KRbSn2O3 in R-3m, rhombohedral
functional: SevenNet-0+D3(BJ) (machine-learned potential)
elastic tensor component C44: 9.39 GPa
max. Γ phonon freq. (computed cell): 635.2 cm-1
Poisson's ratio (Voigt–Reuss–Hill average): 0.211
longitudinal wave velocity of the polycrystalline aggregate: 3.187 km s⁻¹
v_t (polycrystal): 1.929 km s⁻¹
elastic Debye temperature θ_D: 225.6 K

HfGeSi2O8 in P21, monoclinic
functional: DFT-PBEsol
density: 3.340 g/cm³
mean nearest-neighbor separation: 1.676 angstrom
lattice parameter along the a axis: 7.470 angstrom
cell parameter along the b axis: 7.666 angstrom
lattice parameter c: 7.559 angstrom
lattice angle β of the conventional cell: 90.22 °

Al2NP(11-20) surface in P3m1, trigonal, 7.0 Å film
functional: PBE+D3(BJ)
remark: doubtful: it includes the strain energy of another functional's geometry
surface energy σ: 0.68 J/m^2

BaSrTi2O6 (BST50) in Fm-3m, cubic
functional: DFT-PBE
mean atomic volume: 12.7 Å³/atom